1. Ga5AlP4Sb2 (Pmm2), neutral Al vacancy, 48-atom cell, from the pure elements: vdW-DF3-opt2 (remark: doubtful: it includes the strain energy of another functional's geometry) formation energy 3.98 eV
2. SrMgCdSbBi (Cm, No. 8): DFT (r2SCAN) ΔH_mix relative to SrMg2SbBi (P3m1) and SrCd2SbBi (P3m1) -3.705 meV/atom
3. Cu3Sn (P63/mmc, No. 194), tungsten at the copper position (W_Cu), substituted fraction x = 1/18: DFT-PBEsol electronic density of states near the Fermi level (within about 0.4 eV) 0.359 states/eV per atom
4. Sc5GeTe4 (I4/m), (100) surface, 9.1 Å film: hybrid DFT (HSE06) (remark: doubtful: it includes the strain energy of another functional's geometry) surface energy σ 0.81 J/m2